| formula | symmetry | system | method | remark | result |
|---|---|---|---|---|---|
| Ce2O3 (cerium sesquioxide) | P-3m1 | (0001) surface, 5.9-Å-thick slab | GGA-PBEsol | - | spin polarisation in the vicinity of the Fermi level 99.20 %; largest local magnetic moment (spin contribution) 0.919 Bohr magnetons |
| CrCo3O8 | R-3m | 2D slab, thickness 1 layer | LDA | doubtful: differences from other cells or methods may come from unequal k-meshes, smearings or other settings | spin polarisation in the vicinity of the Fermi level -14.57 % |